r2SCAN meta-GGA predicts that Pd2IrMg8 in Immm has a reflectance at 450 nm of 57 %, a reflectance at 550 nm of 59 %, a reflectance at 633 nm of 66 % and a reflectance at 650 nm of 67 %.
r2SCAN meta-GGA gives SrMg2In6 in Immm a reflectance at 450 nm of 66 %, a reflectance at 550 nm of 64 %, a reflectance at 633 nm of 61 % and a reflectance at 650 nm of 61 %.
r2SCAN meta-GGA predicts that Cu3MoTi4 in P4/mmm has a normalized volume derivative of the magnetic moment, (V/M)(dM/dV) of 0.81 and a B of 142 GPa.
r²SCAN+rVV10 gives PbK2I4 in Cmmm an atomic volume of 46.9 Å³/atom.
r2SCAN meta-GGA gives ZrCu2Ca2S5 in C2/m a Cu quadrupolar coupling constant CQ (absolute value) of 11.0 MHz, a maximum copper nuclear quadrupole resonance (NQR) frequency of 5.60 MHz, an electric field gradient Vzz at Zr of -6.67 ×10²¹ V/m², an EFG asymmetry parameter η at the Zr site of 0.28, a Zr quadrupolar coupling constant CQ (absolute value) of 28.4 MHz and a maximum zirconium nuclear quadrupole resonance (NQR) frequency of 8.39 MHz.
r2SCAN meta-GGA predicts that Al2AgBa in R-3m has a formation energy per atom of -0.24 eV per atom.
r2SCAN meta-GGA gives HgCsAsO4 in P2_1/m an atomic volume of 19.1 Å³/atom.
r2SCAN meta-GGA predicts that AlCrW2 in Immm has a free-carrier plasma frequency of 2.50 eV, a root-mean-square Fermi velocity of 3.63 ×10⁵ m/s, a product of electrical resistivity ρ and carrier mean free path λ of 31.0 ×10⁻¹⁶ Ω m², a minimum unscreened plasma frequency of 2.06 eV, a largest principal plasma frequency of 2.95 eV and a resistivity–mean free path product along the best axis of 23.8 ×10⁻¹⁶ Ω m².
r2SCAN meta-GGA gives Ni12MnGe3 in P4/mmm a calculated Eg of 0.00 eV.
r2SCAN meta-GGA gives GaCu4P10 in R3m (remark: metallic, and in good metals electrons carry most of the heat) a Pugh ratio (K/G) of 1.97, a speed of sound (longitudinal) of 5.93 km/s, a speed of sound (transverse waves) of 3.26 km/s, a mean sound speed of 3.63 km/s, a Debye temperature TD of 422 K and an amorphous limit of the lattice thermal conductivity of 1.1 W/(m K).
r2SCAN meta-GGA gives Au2Sc8C3N3 in P-3m1 a ratio of absorption cross-section to particle volume for a small sphere suspended in water at wavelengths of 400 to 700 nm of 26 μm²/μm³ and a ratio of absorption cross-section to particle volume for a small sphere suspended in water at wavelengths of 700 to 1350 nm of 8.1 μm²/μm³.
r2SCAN meta-GGA predicts that W3Mn in Pm-3n has a DOS at the Fermi level (SOC included) of 0.72 per eV per atom and an E_coh with spin-orbit coupling of 6.36 eV per atom.
r2SCAN meta-GGA gives SrNa3 in Immm a B0 of 9 GPa.
r2SCAN meta-GGA predicts that Co6Fe5Ge in Immm has a ρλ along the worst axis of 18.8 ×10⁻¹⁶ Ω m² and a transport spin polarization of 85 %.
r2SCAN meta-GGA gives In2GeS4 in C2/m a mean Bader atomic volume of indium of 15.5 Å^3, a mean Bader atomic volume of germanium of 16.9 Å^3 and a mean Bader atomic volume of sulfur of 27.1 Å^3.
r2SCAN meta-GGA predicts that Ta3Nb2W4 in C2/m has a reflectance at 450 nm of 52 %, a reflectance at 550 nm of 55 %, a reflectance at 633 nm of 57 % and a reflectance at 650 nm of 57 %.
r²SCAN+rVV10 shifted to the HSE06 gap predicts that NH4SbCl6 in C2/c has an index of refraction along b at a wavelength of 589 nm of 1.88, an index of refraction at 589 nm for light polarized 35° from the c-axis of 1.89 and a n (λ = 589 nm, E at 26° to a) of 1.91.
r2SCAN meta-GGA predicts that La2Pt2Zn3 in C2/m has an atomic volume of 20.8 Å³/atom.
r2SCAN meta-GGA gives AuY6Se2S3 in C2/m an Im ε_inter at ħω = 3 eV of 3.2 and an Im ε_inter at ħω = 5 eV of 4.3.
r2SCAN meta-GGA predicts that AlFe4Y in F-43m has a per-atom electron population of the occupied Y(4d) states of 2.5, an Y 4d-band center vs. EF (occupied states) of -2.43 eV, a per-atom electron population of the occupied Fe(3d) states of 6.7, a Fe 3d-band center vs. EF (occupied states) of -2.39 eV, a per-atom electron population of the occupied Al(3p) states of 2.5 and an Al 3p-band center vs. EF (occupied states) of -2.98 eV.
r²SCAN+rVV10 predicts that AgNa2Br2Cl in I4/mmm has an atomic volume of 23.7 Å³/atom.
r2SCAN meta-GGA predicts that ZnAgCa2 in P4/mmm has an Im ε_inter at ħω = 0.5 eV of 20, an Im ε_inter at ħω = 0.75 eV of 11, an Im ε_inter at ħω = 1 eV of 6.4, an Im ε_inter at ħω = 1.25 eV of 2.2, an Im ε_inter at ħω = 1.5 eV of 1.3 and an Im ε_inter at ħω = 2 eV of 5.6.
r²SCAN+rVV10 predicts that InLi2NaBr6 in R3 has a calculated Eg of 3.22 eV.
r²SCAN+U predicts that Na2NiV2O4F6·2H2O in P21/c has a mean Bader atomic volume of sodium of 8.1 Å^3, a mean Bader atomic volume of nickel of 8.7 Å^3, a mean Bader atomic volume of vanadium of 6.4 Å^3, a mean Bader atomic volume of oxygen of 15.0 Å^3, a mean Bader atomic volume of hydrogen of 1.8 Å^3 and a mean Bader atomic volume of fluorine of 13.9 Å^3.
r2SCAN meta-GGA predicts that Sc2NiAl in Pmm2 has a reflectance at 450 nm of 52 %, a reflectance at 550 nm of 47 %, a reflectance at 633 nm of 45 % and a reflectance at 650 nm of 45 %.
r2SCAN meta-GGA predicts that Zr6FeNi in Amm2 has a B0 of 100 GPa.
r²SCAN+U gives NiZnSi2O6 in C2/c an elastic stiffness C44 of 79.1 GPa, an elastic stiffness C55 of 49.2 GPa, an elastic stiffness C66 of 62.9 GPa, an elastic stiffness C15 of 25.5 GPa, an elastic stiffness C25 of 26.0 GPa and an elastic stiffness C35 of 31.1 GPa.
r2SCAN meta-GGA predicts that AlHf2B2 in Cmmm has a calculated SOC-corrected band gap of 0.00 eV.
r2SCAN meta-GGA predicts that LaCuSn2 in Cmcm has a ratio of absorption cross-section to particle volume for a small sphere suspended in water at wavelengths of 400 to 700 nm of 15 μm²/μm³ and a ratio of absorption cross-section to particle volume for a small sphere suspended in water at wavelengths of 700 to 1350 nm of 4.8 μm²/μm³.
r2SCAN meta-GGA predicts that Ag2Zr in I4/mmm has a hyperbolic bandwidth of 0.00 eV and an average interband dielectric loss factor ε″ over the 800–2500 nm band of 30.
HSE06 hybrid DFT gives K2Hf(AsO4)2 in P-3 a calculated Eg of 6.12 eV.
r2SCAN meta-GGA predicts that InZnHf in P6_3/mmc has a closest Zn–In contact distance of 2.63 Å and a closest Hf–Zn contact distance of 3.07 Å.